Simulation summary

Calculations on rock salt yttrium(III) phosphide (space group Fm-3m) (r²SCAN geometry) with r2SCAN meta-GGA yield a ballistic conductance per unit area across the (001) plane of 0.0709 ×10¹⁵ S/m², a ballistic conductance per unit area across the (110) plane of 0.0728 ×10¹⁵ S/m² and a ballistic conductance per unit area across the (111) plane of 0.0741 ×10¹⁵ S/m². With r2SCAN+SOC, we obtain for cubic LiPd2Sn (space group Fm-3m) (r²SCAN geometry) (remark: the lattice has imaginary phonons at 295 K in one or more functionals) a ballistic conductance per unit area across the (001) plane of 0.905 ×10¹⁵ S/m², a ballistic conductance per unit area across the (110) plane of 0.897 ×10¹⁵ S/m² and a ballistic conductance per unit area across the (111) plane of 0.915 ×10¹⁵ S/m². Calculations on SrZn5 (space group Pnma) (r2SCAN structure, axes b < c < a) with HSE06 hybrid DFT yield a ballistic conductance per unit area across the (001) plane of 0.374 ×10¹⁵ S/m², a ballistic conductance per unit area across the (100) plane of 0.358 ×10¹⁵ S/m², a ballistic conductance per unit area across the (010) plane of 0.389 ×10¹⁵ S/m², a ballistic conductance per unit area across the (110) plane of 0.379 ×10¹⁵ S/m², a ballistic conductance per unit area across the (101) plane of 0.380 ×10¹⁵ S/m² and a ballistic conductance per unit area across the (011) plane of 0.388 ×10¹⁵ S/m². Calculations on MnP-type zirconium monotelluride (r2SCAN-relaxed structure, b < c < a) with r2SCAN+SOC yield a ballistic conductance per unit area across the (111) plane of 0.190 ×10¹⁵ S/m². Calculations on hexagonal Al2Pt3Sr (space group P6/mmm) with r2SCAN+SOC (remark: not checked against measurements; the lattice has imaginary phonons at 295 K in one or more functionals) yield a ballistic conductance per unit area across the (0001) plane of 0.672 ×10¹⁵ S/m², a ballistic conductance per unit area across the (10-10) plane of 0.217 ×10¹⁵ S/m², a ballistic conductance per unit area across the (11-20) plane of 0.228 ×10¹⁵ S/m², a ballistic conductance per unit area across the (10-11) plane of 0.563 ×10¹⁵ S/m² and an orientation-averaged ballistic conductance per unit area of 0.417 ×10¹⁵ S/m². With r2SCAN meta-GGA, we obtain for ZrSn2 (space group Fddd) (r2SCAN structure, axes a < b < c) a ballistic conductance per unit area across the (001) plane of 0.373 ×10¹⁵ S/m², a ballistic conductance per unit area across the (100) plane of 0.455 ×10¹⁵ S/m², a ballistic conductance per unit area across the (010) plane of 0.395 ×10¹⁵ S/m², a ballistic conductance per unit area across the (110) plane of 0.438 ×10¹⁵ S/m², a ballistic conductance per unit area across the (101) plane of 0.430 ×10¹⁵ S/m² and a ballistic conductance per unit area across the (011) plane of 0.416 ×10¹⁵ S/m². Calculations on Heusler LiNi2Sn (r²SCAN geometry) with r2SCAN meta-GGA (remark: the lattice has imaginary phonons at 295 K in one or more functionals) yield a ballistic conductance per unit area across the (001) plane of 1.00 ×10¹⁵ S/m², a ballistic conductance per unit area across the (110) plane of 1.02 ×10¹⁵ S/m² and a ballistic conductance per unit area across the (111) plane of 1.05 ×10¹⁵ S/m². With HSE06 hybrid DFT, we obtain for orthorhombic H2NaPd3 (space group Cmmm) (r2SCAN-relaxed structure, c < a < b) a ballistic conductance per unit area across the (111) plane of 0.549 ×10¹⁵ S/m². Calculations on orthorhombic AlCaPt (space group Pnma) (r2SCAN cell and atomic positions, with c > a > b) with LAK yield a ballistic conductance per unit area across the (001) plane of 0.290 ×10¹⁵ S/m², a ballistic conductance per unit area across the (100) plane of 0.415 ×10¹⁵ S/m², a ballistic conductance per unit area across the (010) plane of 0.611 ×10¹⁵ S/m², a ballistic conductance per unit area across the (110) plane of 0.587 ×10¹⁵ S/m², a ballistic conductance per unit area across the (101) plane of 0.370 ×10¹⁵ S/m² and a ballistic conductance per unit area across the (011) plane of 0.553 ×10¹⁵ S/m². With HSE06 hybrid DFT, we obtain for orthorhombic Sn2Y (space group Cmcm) (r2SCAN-relaxed structure, c < a < b) a ballistic conductance per unit area across the (001) plane of 0.548 ×10¹⁵ S/m², a ballistic conductance per unit area across the (100) plane of 0.451 ×10¹⁵ S/m², a ballistic conductance per unit area across the (010) plane of 0.374 ×10¹⁵ S/m², a ballistic conductance per unit area across the (110) plane of 0.448 ×10¹⁵ S/m², a ballistic conductance per unit area across the (101) plane of 0.486 ×10¹⁵ S/m² and a ballistic conductance per unit area across the (011) plane of 0.548 ×10¹⁵ S/m². With DFT (PBEsol), we obtain for cubic In2LiPt (space group Fm-3m) (r²SCAN geometry) a ballistic conductance per unit area across the (001) plane of 0.631 ×10¹⁵ S/m², a ballistic conductance per unit area across the (110) plane of 0.618 ×10¹⁵ S/m² and a ballistic conductance per unit area across the (111) plane of 0.638 ×10¹⁵ S/m². Calculations on cubic AlAu2Zr3 (space group Fd-3m) (r²SCAN geometry) with DFT (PBEsol) yield a ballistic conductance per unit area across the (001) plane of 0.260 ×10¹⁵ S/m², a ballistic conductance per unit area across the (110) plane of 0.255 ×10¹⁵ S/m² and a ballistic conductance per unit area across the (111) plane of 0.259 ×10¹⁵ S/m².